First-principles data

monoclinic HfO2 [P21/c], interstitial H next to interstitial H, net spin 1 μB at charge -1 and 0 μB at charge -2, in a metastable form at charge -1; DD-r²SCAN + one-dimensional multiphonon theory with HSE06 coupling (remark: one charge is never the lowest (negative U); it has rearranged away from the named sites; the pair isn't bound at some charges; the carrier changes its orbital on the way; depends on where the coupling is taken; such values missed their lab check badly, and real capture can be far faster); direct NMP electron capture cross section, 300 K, charge state -1 5.3e-22 cm²
4H-carborundum [P6$_3$mc, hexagonal], defect pair of a Cl atom occupying a C lattice site and a C-site vacancy, hh configuration (hexagonal C site + hexagonal C site), total magnetic moment 1 μB for q = +2 and 0 μB for q = +1, metastable configuration for q = +2; HSE06 + one-dimensional multiphonon theory (remark: such values missed their lab check badly, and real capture can be far faster); σ$_p$ (direct multiphonon, 300 K, q = +1) 1.9e-20 cm²; σ$_p$ (direct multiphonon, 150 K, q = +1) 1.9e-21 cm²; σ$_p$ (direct multiphonon, 450 K, q = +1) 8.2e-20 cm²; direct multiphonon rate coefficient for hole capture at room temperature into the defect with initial charge q = +1 1.7e-13 cm³/s; E$_a$(σ$_p$) near 300 K, q = +1 before capture 0.09 eV
β-trisilicon tetranitride [P6$_3$/m, hexagonal], N-site vacancy, 3-fold Si-coordinated N site, mean distance 1.73 Å, total magnetic moment 0 μB for q = +3 and 1 μB for q = +2; HISS + one-dimensional multiphonon theory with HSE06 coupling (remark: one charge is never the lowest (negative U); the repulsion is overstated; such values missed their lab check badly, and real capture can be far faster); σ$_p$ (direct multiphonon, 300 K, q = +2) 1.8e-24 cm²